Within DFT-r2SCAN, HfIr₃ on a Ge (110) substrate is found to have an interface energy of 0.12 J/m².